TM predicts that a neutral zinc monovacancy (site 1 of 2) in Cd2Te3Zn (Pm) (24-atom cell, from the pure elements) (remark: doubtful: it includes the strain energy of another functional's geometry) has a ΔEf of 2.16 eV.